Computed values

According to DFT-HSE06, Ir9 Ni1 W2 in P4/mmm has a mean density of states in a window of roughly ±0.4 eV centred on E_F of 0.444 states/eV per atom. According to DFT-PBEsol, Zr substituting for Sc in ScRhAu2 in P4/mmm (1 in 8) has a mean density of states in a window of roughly ±0.4 eV centred on E_F of 0.252 states/eV per atom. According to DFT-r2SCAN, scandium substituting for strontium in As2 Cu2 La1 Sr1 in P-3m1 (1 of 4 replaced) has a mean density of states in a window of roughly ±0.4 eV centred on E_F of 0.424 states/eV per atom. According to DFT-PBEsol, gallium substituting for niobium (4-fold site) in Nb3 Si2 in P4/mbm (1 of 18 replaced) has a mean density of states in a window of roughly ±0.4 eV centred on E_F of 0.514 states/eV per atom. According to DFT-r2SCAN, Heusler HfCu2Al in Fm-3m has a mean density of states in a window of roughly ±0.4 eV centred on E_F of 0.282 states/eV per atom. At the DFT-r2SCAN level, a neutral tantalum-site vacancy in Ir1 Ta1 in P4/mmm (32 atoms per supercell) shows a mean density of states in a window of roughly ±0.4 eV centred on E_F of 0.678 states/eV per atom. At the r²SCAN+SOC level, a neutral In vacancy in Nb4InSiC2 in P-6m2 (32-atom cell) shows a mean density of states in a window of roughly ±0.4 eV centred on E_F of 0.465 states/eV per atom. At the OFR2 level, copper substituting for iridium in Ir1 Ta4 in I4/m (1 of 5 replaced) shows a mean density of states in a window of roughly ±0.4 eV centred on E_F of 0.724 states/eV per atom.